{"formula": "Si", "case": "N_Si–Au_Si, charge -1, spin 1/2, about Cs symmetry, nucleus: Si with 3 Si at 2.31 to 2.35 Å and 1 Au at 2.38 Å, 2.38 Å from the atom with the most spin, mean of 2 alike", "xc": "HSE", "remark": "the isotropic part lacks core polarization", "²⁹Si isotropic hyperfine coupling constant [MHz]": -117, "A_dip(²⁹Si) (A∥ = A_iso + 2A_dip) [MHz]": -21.7}
{"formula": "4H-SiC", "sg": "P63mc", "case": "B on C's site next to N on C's site, 4H polytype, charge +1, spin 1/2, on the hexagonal site of C and the quasi-cubic site of C, about C1 symmetry, nucleus: Si with 3 C at 1.87 to 1.91 Å and 1 B at 1.98 Å, 1.98 Å from the atom with the most spin", "xc": "PBEsol on HSE06 geometries", "remark": "the isotropic part lacks core polarization", "²⁹Si isotropic hyperfine coupling constant [MHz]": -3.26, "A_dip(²⁹Si) (A∥ = A_iso + 2A_dip) [MHz]": -7.58}
{"formula": "alpha-quartz SiO2", "sg": "P3221", "case": "C on Si's site next to interstitial Cu, charge 0, spin 1/2, about C2 symmetry, nucleus: Si with 4 O at 1.59 to 1.67 Å, 3.76 Å from the atom with the most spin, mean of 2 alike", "xc": "PBEsol on HSE06 geometries", "remark": "the isotropic part lacks core polarization", "²⁹Si isotropic hyperfine coupling constant [MHz]": 0.92, "A_dip(²⁹Si) (A∥ = A_iso + 2A_dip) [MHz]": -0.31}
{"formula": "beta-Si3N4", "case": "Au_i center, charge -2, spin 1/2, about Cs symmetry, nucleus: Si with 4 N at 1.74 to 1.79 Å, 2.92 Å from the atom with the most spin", "xc": "HSE", "remark": "this charge is never the stable one; the isotropic part lacks core polarization", "²⁹Si isotropic hyperfine coupling constant [MHz]": -10.3, "A_dip(²⁹Si) (A∥ = A_iso + 2A_dip) [MHz]": -0.69}